First-principles data

1. SiC (No. 119), +2% equibiaxial strain in (001), other strain components zero: Tersoff (force field) E_strain 10.71 meV/atom, mean in-plane stress (negative in compression) 7.719 GPa